1. PbHgSSe (P3m1, #156): HSE06 theoretical lowest direct bandgap 1.319 eV
2. ordered Na0.75Li0.25S (P3m1, #156), under biaxial strain of +2% in the (0001) plane, other dimensions fixed: r2SCAN0 theoretical lowest direct bandgap 3.383 eV
3. Ce2BaSnO6 (R3, #146), in the Ce2SnPbO6 lattice: PBEsol theoretical lowest direct bandgap 1.467 eV
4. SiGeO4 (Cmmm): r2SCAN theoretical lowest direct bandgap 3.421 eV